Relaxed structures from a DFT study of Al substituting for Si at the coincidence interface of Pnma NiSi(010) with Ta-terminated WC-type TaN(0001)

They can include metastable forms and reference structures, such as a clean host or a free molecule. Learned potentials proposed many of the starting structures, and made any amorphous part.

A periodic cell (AlN57Ni72Si71Ta76), relaxed in r2SCAN with the first 58 atoms held:
277
Lattice="5.1101 5.5699 0 -15.3303 11.1397 0 -0.7997 1.3897 23.2833" pbc="T T T"
Ni -5.706 10.782 0.133
Si 3.203 4.311 0.188
Ni 1.537 6.147 0.25
Si -11.714 9.911 0.244
Ni -13.407 11.469 0.21
Si -9.02 13.521 0.212
Ni -1.057 0.913 0.331
Si 0.641 2.353 0.281
Si -1.726 4.547 0.31
Si -9.802 7.371 0.289
Si -7.123 8.72 0.261
Ni -8.191 11.133 0.304
Ni -10.764 12.067 0.304
Ni -5.947 6.6 0.428
Ni -0.877 6.773 0.406
Si -4.217 8.342 0.368
Si -1.801 9.191 0.352
Ni -3.2 11.145 0.428
Ni -3.438 6.082 0.469
Si 0.846 8.458 0.471
N -1.903 2.437 19.924
N 2.139 5.364 19.903
N 0.242 7.666 19.917
N -12.416 11.509 19.925
N -9.488 11.824 19.906
N -6.497 12.125 19.926
N -14.309 13.854 19.919
N -11.359 14.149 19.904
N -8.415 14.457 19.9
N -10.294 16.795 19.917
N -3.801 4.75 19.964
N -0.84 5.051 19.951
N -5.695 7.109 19.98
N -2.747 7.384 19.996
N -10.554 9.184 19.959
N -7.588 9.476 19.951
N -4.634 9.766 19.971
N -1.7 10.045 20.001
N -3.565 12.411 19.983
Ta 1.862 7.042 21.324
Ta -7.904 11.197 21.326
Ta -9.766 13.466 21.331
Ta -0.34 1.745 21.382
Ta 0.819 4.392 21.363
Ta -4.139 6.348 21.449
Ta -1.116 6.737 21.421
Ta -5.986 8.781 21.414
Ta -0.087 9.301 21.376
Ta -4.951 11.445 21.409
Ta -12.706 13.131 21.354
Ta -6.839 13.784 21.362
Ta -11.604 15.769 21.408
Ta -8.736 16.132 21.385
Ta -2.147 4.115 21.474
Ta -7.13 6.185 21.466
Ta -8.928 8.512 21.467
Ta -3.072 9.076 21.471
Ta -10.824 10.837 21.452
Ni -10.8 14.224 1.749
Si -7.129 12.462 1.809
Si -12.504 12.717 1.826
Si -9.954 16.375 1.751
Ni -0.78 3.152 1.946
Ni 1.775 3.722 1.892
Si 0.138 5.347 1.932
Si 2.615 7.224 1.948
Si -9.843 10.754 1.92
Ni -8.216 14.828 1.86
Ni -10.763 8.623 1.974
Ni -3.255 3.905 2.142
Si -4.982 5.39 2.107
Si -7.453 6.96 2.128
Ni -5.75 8.61 2.128
Si -2.36 7.161 2.156
Ni -0.658 8.707 2.224
Ni -8.219 9.208 2.198
Si -4.842 10.795 2.187
Ni -3.188 9.308 2.26
Ni -0.765 0.948 3.446
Si 3.482 4.327 3.445
Si 0.923 2.447 3.542
Ni -13.494 11.406 3.502
Ni -10.9 12.106 3.491
Si -9.209 13.606 3.505
Ni 1.79 5.878 3.612
Si -11.786 9.909 3.569
Ni -8.34 11.418 3.627
Si -1.603 4.422 3.699
Si -9.28 7.988 3.735
Ni -3.32 5.894 3.811
Ni -0.741 6.581 3.752
Si 0.948 8.092 3.781
Si -6.686 9.857 3.809
Ni -5.841 12.067 3.766
Ni -5.87 6.545 3.887
Si -4.212 8.069 3.867
Si -1.598 9.939 3.874
Ni -3.308 11.394 3.871
Si -12.536 12.701 5.146
Ni -10.865 14.219 5.14
Si -10.006 16.402 5.131
Ni -0.62 3.09 5.239
Ni 1.923 3.747 5.2
Si 2.819 7.149 5.233
Si -10.002 10.836 5.221
Ni -8.313 14.889 5.219
Si 0.263 5.28 5.333
Ni -10.888 8.639 5.318
Si -7.466 12.702 5.312
Ni -3.175 3.778 5.415
Ni -8.343 9.297 5.384
Si -4.888 5.27 5.514
Si -7.472 7.118 5.528
Si -2.323 7.155 5.457
Ni -0.631 8.662 5.496
Ni -3.222 9.307 5.537
Si -4.936 10.806 5.496
Ni -5.786 8.633 5.571
Ni -0.7 0.973 6.818
Ni -13.504 11.456 6.808
Si 0.942 2.519 6.915
Ni 1.905 5.881 6.922
Si -11.795 9.935 6.935
Ni -10.983 12.121 6.867
Si -9.315 13.648 6.866
Si -11.81 15.457 6.851
Si -1.489 4.385 6.976
Ni -0.638 6.561 7.043
Ni -8.484 11.443 6.956
Ni -3.235 5.841 7.105
Si -9.385 8.017 7.051
Si 1.048 8.069 7.107
Ni -5.954 12.107 7.103
Ni -5.856 6.516 7.207
Si -4.161 8.037 7.24
Si -6.844 9.903 7.17
Si -1.611 9.879 7.228
Ni -3.331 11.376 7.158
Ni -8.315 14.975 8.43
Si -10.011 16.434 8.436
Ni 1.973 3.73 8.545
Si -12.557 12.658 8.531
Ni -10.883 14.21 8.512
Si 2.999 7.078 8.595
Si -10.047 10.924 8.612
Si -7.667 12.775 8.641
Ni -0.506 3.266 8.652
Ni -3.016 3.76 8.694
Si 0.485 5.416 8.735
Si -2.211 7.04 8.727
Ni -8.476 9.211 8.688
Si -4.817 5.228 8.816
Si -7.539 7.112 8.834
Ni -5.851 8.637 8.81
Ni -0.506 8.595 8.809
Ni -11.037 8.676 8.791
Si -4.967 10.891 8.76
Ni -3.224 9.296 8.903
Ni -13.654 11.532 10.166
Ni 2.28 5.627 10.404
Ni -3.219 5.655 10.425
Ni -5.877 6.544 10.432
Ni -11.09 12.218 10.352
Al -9.501 14.701 10.446
Si 0.84 2.602 10.458
Si -1.136 4.724 10.515
Si -9.782 7.684 10.5
Si -12.067 10.007 10.516
Ni -6.501 11.978 10.519
Si -12.113 14.569 10.467
Ni -1.747 2.469 10.64
Si 4.504 6 10.585
Ni 0.115 6.692 10.589
Si -4.243 7.961 10.593
Si -7.324 9.707 10.612
Si -1.476 10.002 10.62
Ni -3.221 11.521 10.58
Si 1.157 8.773 10.662
Ni -9.732 9.962 10.694
Si -8.811 12.175 10.674
Ni -2.039 7.856 10.778
Ni -5.062 9.983 10.762
Ta 0.73 4.399 12.646
Ta -12.727 13.174 12.633
Ta 1.802 6.985 12.696
Ta -13.771 10.526 12.695
Ta -6.724 13.796 12.662
Ta -11.632 15.819 12.715
Ta -0.343 1.76 12.782
Ta -2.305 4.08 12.76
Ta -7.027 6.112 12.789
Ta -4.101 6.425 12.774
Ta -1.191 6.632 12.777
Ta -8.824 8.502 12.773
Ta -5.964 8.746 12.772
Ta -3.07 9.155 12.755
Ta -0.123 9.324 12.775
Ta -10.797 10.896 12.775
Ta -7.828 11.146 12.793
Ta -4.903 11.48 12.772
Ta -9.748 13.444 12.769
N -1.942 2.406 14.188
N 1.026 2.726 14.169
N -3.855 4.758 14.233
N -0.878 5.03 14.201
N 2.091 5.352 14.155
N -8.636 6.828 14.238
N -5.686 7.104 14.246
N -2.766 7.413 14.215
N 0.19 7.663 14.195
N -10.509 9.178 14.182
N -7.536 9.466 14.241
N -4.641 9.771 14.222
N -1.693 10.047 14.245
N -12.42 11.507 14.168
N -9.432 11.806 14.229
N -6.476 12.125 14.205
N -11.363 14.146 14.158
N -8.355 14.448 14.168
N -10.266 16.784 14.179
Ta -0.327 1.736 15.614
Ta -2.221 4.071 15.633
Ta 0.746 4.372 15.589
Ta -1.147 6.71 15.639
Ta 1.817 7.007 15.604
Ta -8.921 8.491 15.647
Ta -0.07 9.348 15.648
Ta -10.808 10.834 15.626
Ta -7.841 11.133 15.642
Ta -12.699 13.174 15.587
Ta -9.732 13.474 15.614
Ta -6.767 13.774 15.605
Ta -11.625 15.808 15.597
Ta -8.659 16.109 15.6
Ta -7.051 6.139 15.671
Ta -4.099 6.423 15.659
Ta -5.969 8.779 15.66
Ta -3.025 9.066 15.657
Ta -4.889 11.424 15.651
N 2.096 5.349 17.039
N -12.425 11.516 17.046
N -14.305 13.86 17.042
N -11.353 14.153 17.037
N -8.386 14.454 17.046
N -10.272 16.786 17.046
N -1.936 2.422 17.058
N -3.825 4.759 17.093
N -0.863 5.053 17.071
N -5.701 7.111 17.11
N -2.751 7.402 17.102
N 0.209 7.692 17.074
N -10.54 9.177 17.069
N -7.579 9.466 17.09
N -4.622 9.756 17.101
N -1.673 10.041 17.11
N -9.464 11.811 17.062
N -6.499 12.115 17.072
N -3.545 12.401 17.103
Ta -0.326 1.744 18.494
Ta -2.206 4.082 18.531
Ta 0.755 4.377 18.494
Ta -1.135 6.714 18.529
Ta 1.832 7.014 18.487
Ta -8.933 8.495 18.542
Ta -5.976 8.777 18.544
Ta -0.059 9.351 18.531
Ta -10.821 10.833 18.517
Ta -7.858 11.131 18.504
Ta -4.899 11.424 18.536
Ta -12.702 13.176 18.483
Ta -9.747 13.476 18.481
Ta -6.782 13.775 18.504
Ta -11.624 15.814 18.489
Ta -8.666 16.11 18.494
Ta -7.053 6.137 18.562
Ta -4.093 6.422 18.555
Ta -3.018 9.063 18.561

A periodic cell (AlN57Ni72Si71Ta76), relaxed in r2SCAN with the first 58 atoms held:
277
Lattice="5.1101 5.5699 0 -15.3303 11.1397 0 -0.7997 1.3897 23.2833" pbc="T T T"
Ni -5.706 10.782 0.133
Si 3.203 4.311 0.188
Ni 1.537 6.147 0.25
Si -11.714 9.911 0.244
Ni -13.407 11.469 0.21
Si -9.02 13.521 0.212
Ni -1.057 0.913 0.331
Si 0.641 2.353 0.281
Si -1.726 4.547 0.31
Si -9.802 7.371 0.289
Si -7.123 8.72 0.261
Ni -8.191 11.133 0.304
Ni -10.764 12.067 0.304
Ni -5.947 6.6 0.428
Ni -0.877 6.773 0.406
Si -4.217 8.342 0.368
Si -1.801 9.191 0.352
Ni -3.2 11.145 0.428
Ni -3.438 6.082 0.469
Si 0.846 8.458 0.471
N -1.903 2.437 19.924
N 2.139 5.364 19.903
N 0.242 7.666 19.917
N -12.416 11.509 19.925
N -9.488 11.824 19.906
N -6.497 12.125 19.926
N -14.309 13.854 19.919
N -11.359 14.149 19.904
N -8.415 14.457 19.9
N -10.294 16.795 19.917
N -3.801 4.75 19.964
N -0.84 5.051 19.951
N -5.695 7.109 19.98
N -2.747 7.384 19.996
N -10.554 9.184 19.959
N -7.588 9.476 19.951
N -4.634 9.766 19.971
N -1.7 10.045 20.001
N -3.565 12.411 19.983
Ta 1.862 7.042 21.324
Ta -7.904 11.197 21.326
Ta -9.766 13.466 21.331
Ta -0.34 1.745 21.382
Ta 0.819 4.392 21.363
Ta -4.139 6.348 21.449
Ta -1.116 6.737 21.421
Ta -5.986 8.781 21.414
Ta -0.087 9.301 21.376
Ta -4.951 11.445 21.409
Ta -12.706 13.131 21.354
Ta -6.839 13.784 21.362
Ta -11.604 15.769 21.408
Ta -8.736 16.132 21.385
Ta -2.147 4.115 21.474
Ta -7.13 6.185 21.466
Ta -8.928 8.512 21.467
Ta -3.072 9.076 21.471
Ta -10.824 10.837 21.452
Ni -10.802 14.221 1.743
Si -7.139 12.462 1.817
Si -12.502 12.71 1.828
Si -9.957 16.372 1.754
Ni -0.779 3.145 1.946
Ni 1.778 3.714 1.893
Si 0.144 5.34 1.928
Si -9.845 10.753 1.921
Ni -8.217 14.822 1.863
Si 2.618 7.213 1.955
Ni -10.766 8.62 1.971
Ni -3.255 3.9 2.142
Si -4.982 5.387 2.104
Si -7.457 6.959 2.126
Ni -5.754 8.608 2.128
Si -2.366 7.163 2.153
Ni -0.659 8.706 2.222
Ni -8.224 9.204 2.199
Si -4.848 10.793 2.188
Ni -3.191 9.309 2.258
Ni -0.761 0.939 3.458
Si 0.93 2.437 3.544
Si 3.479 4.31 3.454
Ni -13.487 11.395 3.501
Ni -10.906 12.095 3.497
Si -9.22 13.597 3.502
Ni 1.791 5.87 3.621
Si -11.782 9.899 3.573
Ni -8.348 11.412 3.636
Si -1.603 4.418 3.692
Ni -0.743 6.576 3.737
Si -9.29 7.985 3.737
Ni -3.322 5.891 3.806
Si 0.946 8.086 3.776
Si -6.693 9.852 3.809
Ni -5.847 12.063 3.769
Ni -5.874 6.544 3.881
Si -4.214 8.065 3.863
Si -1.599 9.938 3.871
Ni -3.312 11.39 3.867
Si -9.994 16.367 5.112
Ni -0.617 3.08 5.229
Ni 1.921 3.725 5.214
Si 2.812 7.156 5.235
Si -10.016 10.83 5.234
Si -12.544 12.69 5.162
Ni -10.864 14.199 5.152
Ni -8.309 14.875 5.213
Si 0.243 5.259 5.314
Ni -10.898 8.634 5.335
Si -7.472 12.695 5.317
Ni -3.174 3.778 5.403
Si -2.318 7.152 5.446
Ni -8.351 9.29 5.382
Si -4.892 5.264 5.505
Si -7.477 7.112 5.523
Ni -0.631 8.658 5.49
Ni -3.223 9.302 5.532
Si -4.937 10.797 5.491
Ni -5.791 8.626 5.567
Ni -0.679 0.945 6.741
Ni 1.882 5.849 6.85
Ni -13.508 11.446 6.831
Ni -8.49 11.429 6.947
Ni -10.99 12.112 6.889
Si -9.321 13.65 6.88
Si -11.8 15.455 6.867
Si 0.904 2.536 6.956
Si -1.481 4.358 6.982
Ni -0.643 6.548 7.034
Si -11.829 9.913 6.964
Ni -3.233 5.836 7.078
Si -9.382 8.006 7.051
Si 1.052 8.06 7.093
Ni -5.953 12.093 7.098
Ni -5.862 6.508 7.198
Si -4.167 8.027 7.228
Si -6.849 9.89 7.17
Si -1.613 9.865 7.226
Ni -3.333 11.367 7.156
Si -10.04 16.477 8.437
Ni -8.35 14.955 8.526
Ni 2.009 3.734 8.569
Al 2.962 7.018 8.648
Si -10.05 10.896 8.609
Si -12.564 12.659 8.553
Si -7.667 12.747 8.627
Ni -10.846 14.219 8.58
Ni -0.467 3.373 8.723
Ni -3.011 3.797 8.672
Si 0.552 5.477 8.748
Si -2.234 7.035 8.707
Ni -8.474 9.197 8.693
Si -4.826 5.214 8.8
Si -7.535 7.098 8.834
Ni -11.036 8.645 8.782
Ni -5.852 8.626 8.81
Ni -0.502 8.578 8.8
Si -4.969 10.877 8.755
Ni -3.23 9.279 8.897
Ni -13.67 11.485 10.175
Ni -3.268 5.648 10.443
Ni -5.872 6.521 10.434
Ni -11.117 12.143 10.356
Si 0.886 2.571 10.461
Si -1.155 4.841 10.507
Ni 2.236 5.478 10.531
Si -9.77 7.669 10.498
Si -12.065 9.943 10.516
Ni -6.495 11.971 10.507
Si -12.032 14.522 10.508
Si -9.476 14.738 10.482
Si 4.449 6.022 10.586
Ni 0.176 6.745 10.617
Si -4.246 7.953 10.591
Si -7.324 9.704 10.614
Si -1.491 9.981 10.602
Ni -3.217 11.501 10.574
Si -8.821 12.177 10.643
Ni -1.624 2.564 10.703
Si -3.853 3.205 10.653
Ni -9.728 9.944 10.699
Ni -2.036 7.828 10.768
Ni -5.06 9.976 10.76
Ta -12.734 13.171 12.643
Ta 0.717 4.396 12.672
Ta 1.814 6.998 12.708
Ta -3.069 9.155 12.749
Ta -13.789 10.524 12.692
Ta -9.753 13.483 12.72
Ta -6.709 13.804 12.659
Ta -11.644 15.83 12.747
Ta -0.331 1.755 12.799
Ta -2.291 4.093 12.772
Ta -7.027 6.11 12.783
Ta -4.103 6.434 12.781
Ta -1.183 6.643 12.789
Ta -8.819 8.509 12.773
Ta -5.964 8.75 12.77
Ta -0.108 9.324 12.751
Ta -10.803 10.906 12.767
Ta -7.833 11.164 12.781
Ta -4.902 11.481 12.769
N -1.937 2.414 14.201
N 1.027 2.73 14.184
N -3.852 4.763 14.231
N -0.874 5.038 14.214
N 2.091 5.354 14.163
N -8.635 6.831 14.235
N -5.686 7.107 14.245
N -2.763 7.418 14.218
N 0.194 7.671 14.197
N -10.506 9.187 14.179
N -7.536 9.474 14.236
N -4.639 9.775 14.219
N -1.687 10.047 14.236
N -12.422 11.508 14.167
N -9.437 11.819 14.21
N -6.475 12.128 14.202
N -11.364 14.148 14.163
N -8.36 14.455 14.159
N -10.27 16.787 14.198
Ta -0.327 1.739 15.625
Ta -2.22 4.076 15.64
Ta 0.746 4.375 15.6
Ta -1.146 6.716 15.644
Ta 1.818 7.012 15.611
Ta -8.92 8.495 15.643
Ta -0.069 9.352 15.643
Ta -10.808 10.837 15.62
Ta -7.842 11.139 15.635
Ta -4.889 11.428 15.648
Ta -12.698 13.175 15.591
Ta -9.732 13.476 15.604
Ta -6.767 13.778 15.601
Ta -11.624 15.809 15.609
Ta -8.659 16.11 15.601
Ta -7.05 6.141 15.667
Ta -4.099 6.427 15.66
Ta -5.969 8.784 15.658
Ta -3.023 9.07 15.655
N 2.097 5.352 17.046
N -12.423 11.516 17.047
N -14.304 13.862 17.048
N -11.35 14.152 17.039
N -8.386 14.454 17.042
N -1.937 2.425 17.064
N -3.826 4.762 17.093
N -0.863 5.057 17.076
N -5.701 7.114 17.109
N -2.751 7.406 17.103
N 0.209 7.697 17.075
N -10.539 9.179 17.066
N -7.578 9.47 17.086
N -4.622 9.759 17.099
N -1.673 10.044 17.107
N -9.464 11.814 17.057
N -6.499 12.117 17.068
N -3.544 12.404 17.1
N -10.271 16.787 17.052
Ta -0.325 1.744 18.498
Ta -2.206 4.084 18.533
Ta 0.754 4.378 18.498
Ta -1.136 6.716 18.531
Ta 1.832 7.016 18.49
Ta -8.933 8.496 18.54
Ta -5.976 8.779 18.543
Ta -0.06 9.354 18.53
Ta -10.82 10.834 18.515
Ta -7.858 11.132 18.501
Ta -4.899 11.425 18.534
Ta -12.701 13.176 18.485
Ta -9.745 13.476 18.479
Ta -6.782 13.776 18.502
Ta -11.624 15.814 18.493
Ta -8.665 16.11 18.494
Ta -7.054 6.139 18.56
Ta -4.094 6.424 18.555
Ta -3.018 9.065 18.56

A periodic cell (AlN57Ni72Si71Ta76), relaxed in r2SCAN with the first 58 atoms held:
277
Lattice="5.1101 5.5699 0 -15.3303 11.1397 0 -0.7997 1.3897 23.2833" pbc="T T T"
Ni -5.706 10.782 0.133
Si 3.203 4.311 0.188
Ni 1.537 6.147 0.25
Si -11.714 9.911 0.244
Ni -13.407 11.469 0.21
Si -9.02 13.521 0.212
Ni -1.057 0.913 0.331
Si 0.641 2.353 0.281
Si -1.726 4.547 0.31
Si -9.802 7.371 0.289
Si -7.123 8.72 0.261
Ni -8.191 11.133 0.304
Ni -10.764 12.067 0.304
Ni -5.947 6.6 0.428
Ni -0.877 6.773 0.406
Si -4.217 8.342 0.368
Si -1.801 9.191 0.352
Ni -3.2 11.145 0.428
Ni -3.438 6.082 0.469
Si 0.846 8.458 0.471
N -1.903 2.437 19.924
N 2.139 5.364 19.903
N 0.242 7.666 19.917
N -12.416 11.509 19.925
N -9.488 11.824 19.906
N -6.497 12.125 19.926
N -14.309 13.854 19.919
N -11.359 14.149 19.904
N -8.415 14.457 19.9
N -10.294 16.795 19.917
N -3.801 4.75 19.964
N -0.84 5.051 19.951
N -5.695 7.109 19.98
N -2.747 7.384 19.996
N -10.554 9.184 19.959
N -7.588 9.476 19.951
N -4.634 9.766 19.971
N -1.7 10.045 20.001
N -3.565 12.411 19.983
Ta 1.862 7.042 21.324
Ta -7.904 11.197 21.326
Ta -9.766 13.466 21.331
Ta -0.34 1.745 21.382
Ta 0.819 4.392 21.363
Ta -4.139 6.348 21.449
Ta -1.116 6.737 21.421
Ta -5.986 8.781 21.414
Ta -0.087 9.301 21.376
Ta -4.951 11.445 21.409
Ta -12.706 13.131 21.354
Ta -6.839 13.784 21.362
Ta -11.604 15.769 21.408
Ta -8.736 16.132 21.385
Ta -2.147 4.115 21.474
Ta -7.13 6.185 21.466
Ta -8.928 8.512 21.467
Ta -3.072 9.076 21.471
Ta -10.824 10.837 21.452
Ni -10.8 14.222 1.746
Si -9.96 16.373 1.749
Si -7.127 12.455 1.812
Si -12.503 12.716 1.824
Ni -0.781 3.149 1.945
Ni 1.773 3.721 1.889
Si 0.138 5.346 1.932
Si -9.841 10.752 1.923
Ni -8.218 14.827 1.854
Si 2.616 7.218 1.95
Ni -10.764 8.619 1.97
Ni -3.253 3.899 2.145
Si -4.98 5.384 2.107
Si -7.449 6.952 2.131
Ni -5.747 8.598 2.13
Si -2.355 7.151 2.161
Ni -0.655 8.7 2.224
Ni -8.217 9.202 2.2
Si -4.84 10.782 2.185
Ni -3.185 9.297 2.262
Ni -0.765 0.945 3.449
Si 3.479 4.321 3.444
Si 0.922 2.448 3.541
Ni -13.499 11.401 3.49
Ni -10.903 12.099 3.494
Si -9.211 13.6 3.497
Ni 1.791 5.87 3.615
Si -11.79 9.903 3.563
Ni -8.339 11.408 3.632
Si -1.598 4.41 3.704
Si -9.277 7.971 3.727
Ni -3.315 5.881 3.814
Ni -0.736 6.571 3.758
Si 0.952 8.084 3.784
Si -6.681 9.844 3.812
Ni -5.836 12.053 3.762
Ni -5.867 6.531 3.892
Si -4.211 8.055 3.869
Si -1.593 9.924 3.878
Ni -3.304 11.378 3.87
Si -12.557 12.698 5.13
Ni -10.868 14.216 5.13
Si -10.007 16.391 5.128
Ni -0.613 3.079 5.247
Ni 1.927 3.736 5.214
Si 2.823 7.134 5.239
Si -10.01 10.808 5.218
Ni -8.313 14.887 5.211
Si 0.27 5.269 5.339
Ni -10.885 8.627 5.311
Si -7.461 12.717 5.286
Ni -3.167 3.761 5.423
Ni -8.343 9.276 5.371
Si -4.879 5.252 5.514
Si -7.477 7.105 5.529
Si -2.316 7.139 5.462
Ni -0.625 8.646 5.502
Ni -3.218 9.29 5.535
Si -4.934 10.785 5.492
Ni -5.787 8.617 5.58
Ni -0.692 0.96 6.816
Ni -13.505 11.433 6.816
Ni -11.012 12.13 6.782
Si 0.956 2.501 6.931
Ni 1.921 5.855 6.932
Si -11.819 9.898 6.946
Ni -8.462 11.435 6.867
Si -9.324 13.626 6.859
Si -11.79 15.415 6.878
Si -1.477 4.367 6.987
Ni -3.226 5.824 7.109
Ni -0.628 6.541 7.052
Si -9.393 8.019 7.061
Si 1.058 8.048 7.114
Ni -5.949 12.085 7.084
Ni -5.85 6.499 7.199
Si -4.153 8.02 7.239
Si -6.882 9.871 7.187
Si -1.609 9.865 7.228
Ni -3.332 11.357 7.155
Si -10.013 16.432 8.434
Si -12.508 12.613 8.543
Ni -8.338 14.923 8.513
Ni 2.003 3.69 8.572
Si 3.005 7.063 8.6
Al -10.059 10.988 8.619
Si -7.685 12.697 8.616
Ni -10.83 14.185 8.59
Ni -0.49 3.241 8.659
Ni -3.009 3.747 8.698
Si 0.505 5.384 8.741
Si -2.204 7.021 8.733
Ni -8.474 9.125 8.747
Si -4.979 10.87 8.747
Si -4.812 5.213 8.812
Si -7.516 7.065 8.833
Ni -11.058 8.61 8.79
Ni -5.842 8.615 8.805
Ni -0.504 8.58 8.807
Ni -3.222 9.283 8.902
Ni -13.663 11.473 10.159
Ni -3.224 5.642 10.428
Ni 2.289 5.599 10.415
Ni -5.865 6.522 10.441
Si 0.864 2.575 10.465
Si -1.14 4.717 10.513
Si -9.759 7.66 10.483
Si -12.041 9.954 10.502
Ni -6.502 11.98 10.511
Ni -11.175 12.196 10.457
Si -12.067 14.553 10.502
Si -9.466 14.725 10.486
Ni -1.746 2.465 10.642
Si 4.502 6.001 10.588
Ni 0.121 6.672 10.582
Si -4.244 7.957 10.594
Si -7.33 9.722 10.619
Si -1.466 9.982 10.616
Ni -3.212 11.484 10.577
Si 1.153 8.76 10.663
Ni -9.734 9.918 10.743
Si -8.851 12.154 10.658
Ni -2.04 7.842 10.78
Ni -5.067 9.977 10.757
Ta -12.736 13.185 12.648
Ta 0.72 4.404 12.65
Ta 1.794 6.991 12.7
Ta -13.787 10.53 12.686
Ta -9.746 13.489 12.732
Ta -6.7 13.809 12.659
Ta -11.651 15.837 12.736
Ta -0.35 1.763 12.786
Ta -2.306 4.081 12.761
Ta -7.027 6.114 12.787
Ta -4.1 6.427 12.776
Ta -1.191 6.634 12.78
Ta -8.818 8.509 12.78
Ta -5.964 8.751 12.772
Ta -3.069 9.156 12.754
Ta -0.122 9.33 12.777
Ta -10.8 10.915 12.777
Ta -7.829 11.166 12.788
Ta -4.899 11.482 12.769
N -1.948 2.411 14.193
N 1.019 2.731 14.174
N -3.856 4.762 14.235
N -0.881 5.034 14.205
N 2.088 5.356 14.16
N -8.635 6.833 14.239
N -5.687 7.108 14.245
N -2.766 7.416 14.216
N 0.187 7.668 14.197
N -10.504 9.188 14.184
N -7.536 9.475 14.239
N -4.641 9.776 14.221
N -1.694 10.05 14.245
N -12.423 11.514 14.168
N -9.435 11.822 14.217
N -6.473 12.133 14.204
N -11.365 14.154 14.16
N -8.356 14.462 14.162
N -10.271 16.793 14.186
Ta -0.33 1.74 15.618
Ta -2.223 4.074 15.635
Ta 0.743 4.375 15.593
Ta -1.149 6.713 15.641
Ta 1.814 7.011 15.607
Ta -8.92 8.497 15.647
Ta -0.072 9.351 15.65
Ta -10.809 10.841 15.624
Ta -7.842 11.141 15.638
Ta -4.89 11.43 15.65
Ta -12.701 13.178 15.59
Ta -9.732 13.481 15.606
Ta -6.767 13.781 15.602
Ta -11.627 15.812 15.604
Ta -8.66 16.114 15.599
Ta -7.052 6.143 15.67
Ta -4.1 6.426 15.66
Ta -5.97 8.784 15.659
Ta -3.026 9.069 15.657
N 2.094 5.352 17.042
N -12.425 11.519 17.047
N -14.306 13.863 17.044
N -11.352 14.155 17.038
N -8.386 14.458 17.043
N -10.273 16.789 17.048
N -1.938 2.425 17.061
N -3.826 4.762 17.094
N -0.865 5.055 17.073
N -5.702 7.114 17.11
N -2.753 7.405 17.103
N 0.207 7.695 17.075
N -10.54 9.181 17.068
N -7.579 9.471 17.088
N -4.623 9.759 17.101
N -1.675 10.043 17.11
N -9.464 11.816 17.059
N -6.5 12.119 17.07
N -3.545 12.405 17.102
Ta -0.326 1.745 18.495
Ta -2.207 4.083 18.532
Ta 0.754 4.378 18.496
Ta -1.137 6.716 18.53
Ta 1.831 7.016 18.488
Ta -8.933 8.497 18.541
Ta -5.976 8.78 18.544
Ta -0.06 9.353 18.532
Ta -10.821 10.835 18.516
Ta -7.858 11.133 18.503
Ta -4.899 11.426 18.535
Ta -12.702 13.178 18.484
Ta -9.746 13.477 18.479
Ta -6.782 13.777 18.503
Ta -11.625 15.815 18.491
Ta -8.666 16.112 18.494
Ta -7.054 6.139 18.562
Ta -4.094 6.423 18.555
Ta -3.019 9.065 18.561
